Computed values

- CGe$_{4}$Sn$_{3}$ in P3m1, -2.25% biaxial strain in the (10-10) plane: PBE calculated VBM–CBM gap 0.0 eV
- CsMo$_{2}$O$_{8}$V in P-3m1, at 2 GPa: HSE03 calculated VBM–CBM gap 0.0 eV